| Formula | Case | Theory | Remark | Result |
|---|---|---|---|---|
| Si at the (10-12)[1-210] symmetric tilt grain boundary in hcp Ru | substituting for Ru, 1.46 solute atoms per nm² | PBEsol + Landauer transport | the same calculation in r2SCAN missed its lab check on pure metals' clean boundaries; may not be converged | increase in resistance-area product over the clean boundary 0.005 fΩ m²; specific resistance 0.550 fΩ m²; mean electron reflectivity 48.8 %; Landauer–Büttiker conductance per unit area 0.8878 ×10¹⁵ S/m² |
| O at the asymmetric 31° grain boundary (-5 -3 4)/(-3 2 1) in θ-CuAl2 | lowest-energy configuration from the search, coverage 1.81 nm⁻² | r²SCAN + Landauer transport | this method missed its lab check on pure metals' clean boundaries | increase in resistance-area product over the clean boundary 0.127 fΩ m²; specific resistance 1.13 fΩ m²; average electron reflection coefficient, incident from the (-5 -3 4) grain 52.3 %; average electron reflection coefficient, incident from the (-3 2 1) grain 50.8 %; Landauer–Büttiker conductance per unit area 0.4584 ×10¹⁵ S/m² |
| Σ3 (112)[1-10] symmetric tilt grain boundary of CsCl-structured NiAl with substitutional Ti on Al sites | number of solute atoms per unit GB area = 1.24 nm⁻² | r²SCAN + Landauer transport | this method missed its lab check on pure metals' clean boundaries; may not be converged | increase in resistance-area product over the clean boundary 0.13 fΩ m²; specific resistance 0.420 fΩ m²; mean electron reflectivity 30.5 %; Landauer–Büttiker conductance per unit area 0.7268 ×10¹⁵ S/m² |
| interstitial C at the (113) twin boundary in C54 TiSi2 | 1.4 solute atoms per nm², with a the shortest axis and c the longest | r²SCAN + Landauer transport | this method missed its lab check on pure metals' clean boundaries; may not be converged | increase in resistance-area product over the clean boundary 0.17 fΩ m²; specific resistance 1.84 fΩ m²; mean electron reflectivity 52.5 %; Landauer–Büttiker conductance per unit area 0.2854 ×10¹⁵ S/m² |